IrGe (space group Pnma) (at 300 K) was studied in r2SCAN meta-GGA, where its median v_g (heat carriers, lowest-κ direction) equals 1.4 km/s and its median τ of heat-carrying phonons along the direction of lowest κ equals 8.4 ps.